Q: What does B3LYP-D4/C-PCM with 12 explicit outer waters give for aqueous [Al(SO4)2(H2O)4]⁻ (octahedral, singlet, ligand bound by 2 sulfuryl O; ligand, in any protonation state: sulfate)?
A: The mean bond length from Al to the ligand's sulfuryl O is 1.888 Å, the average aluminum–water bond length is 1.919 Å, the H-bond count with outer waters (solute as donor) is 4 and the number of hydrogen bonds donated to the solute by outer-shell water molecules is 7.